r2SCAN+D3(BJ)+SOC gives ScI3 (Cmcm) a ΔE relative to P63/m of -20.06 meV atom⁻¹.